Calculated properties

scheelite-type SrMoO4 (space group I41/a), Pd substituting for Mo, 1 in 4
functional: PBEsol+DMFT
largest screened d-shell local moment in the paramagnetic phase: 0.048 μ_B
max. instantaneous d moment: 1.300 μ_B

Ti2Ta2Co (space group I4/mmm, tetragonal), neutral Ti on the Ta site (Ti(Ta)), 25-atom cell, from the pure elements
functional: SOGGA
remark: doubtful: it includes the strain energy of another functional's geometry
E_f: -0.03 eV

Cu6Zn5Ge (space group P2/m, monoclinic), neutral Cu vacancy defect (Vac(Cu)) (next to 4 Cu, 1 Ge and 7 Zn), 24-atom cell, from the pure elements
functional: DFT (LDA)
remark: doubtful: it includes the strain energy of another functional's geometry
E_f: 0.67 eV

Mg2Al3InTe8 (space group Pm, monoclinic)
functional: PET-OMAD-S (machine-learned potential)
v_t (polycrystal): 1.686 km/s
Debye temperature derived from elastic moduli: 176.0 K

HfPt3S8 (space group C2/m, monoclinic), two-dimensional crystal, 2 layers
functional: DFT (LDA)
calculated minimum vertical band gap: 0.915 eV

ScCo4Sn2Ge4 (space group I-42m, tetragonal), (100) facet, 9.7 Å film
functional: DFT-r2SCAN
mean nearest-neighbour (NN) spacing: 2.369 Å
distance between the top and bottom atomic planes of the slab: 8.563 Å
closest atom–atom distance: 2.258 Å

Ge2PtSe2Te2 (space group C2/m), sheet, 2 layers
functional: r2SCAN+rVV10
E_vac − E_CBM: 4.86 eV

BaBePH (space group P3m1, trigonal), (11-20) facet, 13.9 Å film
functional: r2SCAN+D4
calculated band gap: 1.69 eV

MgScHf (space group P4/nmm, tetragonal), (100) facet, 7.9 Å film
functional: DFT-HSE06
work function Φ: 3.24 eV

Mg2SeTe (space group P3m1), (11-20) surface, 13.2 Å film
functional: DFT (LDA)
E_vac − E_CBM: 3.92 eV

FeIr4Zn, (110)-oriented slab, about 8 Å thick, with Os for the outermost Fe
functional: BEEF-vdW
magnetic moment per atom: 0.16 μ_B/atom

InGa3AsSb3 (space group Cm), (010) surface, 13.8 Å film
functional: DFT-PBEsol
work function Φ: 4.28 eV